{"formula": "Ho₂RhGe₂", "sg": "C2/m", "xc": "DFT-r2SCAN", "modulus of elasticity in shear [GPa]": 57, "elastic modulus (E) [GPa]": 146}
{"formula": "wurtzite cadmium selenide", "case": "neutral vacancy on the Cd sublattice (V_Cd), Cd-rich", "xc": "r²SCAN+rVV10", "defect formation energy [eV]": 3.78}
{"formula": "β-gallium oxide", "case": "neutral vacancy on the Ga sublattice (V_Ga)", "xc": "DFT-r2SCAN", "vacancy-induced change in total magnetic moment [μ_B]": 1}
{"formula": "Al₂Ge₂O₇", "sg": "C2/c", "xc": "DFT-r2SCAN", "bulk modulus B0 [GPa]": 121}
{"formula": "Ru₅Ir₇", "sg": "Cm", "case": "(3 1 3̄) surface", "xc": "RPBE", "adsorption energy of intact N₂ (RPBE) [eV]": -0.42}
{"formula": "Ti₄Ta₂Nb₅", "sg": "P1̄", "case": "(0 3 1̄) surface", "xc": "DFT-r2SCAN", "surface formation energy [J/m²]": 2.12}
{"formula": "TaNb₆Ga", "sg": "Pm3̄", "case": "(2 2 1) surface", "xc": "DFT-r2SCAN", "work function φ [eV]": 3.76}
{"formula": "Sr2FeCrAsO3", "sg": "P4/nmm", "case": "(102) surface", "xc": "DFT-r2SCAN", "surface formation energy [J/m²]": 0.99}